Simulation summary

BrClNa2 (P4/mmm) was studied in PBE+D3(BJ) (remark: doubtful: it includes the strain energy of another functional's geometry), where its ΔH_mix relative to NaCl (Fm-3m) and NaBr (Fm-3m) equals 12.32 meV per atom.